With HSE06, we obtain for an N vacancy near the interface of SiO2 on Si3N4 (model 2) (at a depth of 2.2 Å in amorphous Si3N4 from interface 2, 3-fold coordinated by Si) (remark: one site in one model; a metastable level; not converged with the cell's size; this method missed its lab check) an E_t − E_v (+3/+2), a-Si3N4 of 2.46 eV, a depth of the (+3/+2) defect level below the conduction band edge of amorphous Si3N4 of 1.98 eV, an E_t − E_v (+3/+2), a-SiO2 of 5.08 eV and a depth of the (+3/+2) defect level below the conduction band edge of amorphous SiO2 of 2.39 eV.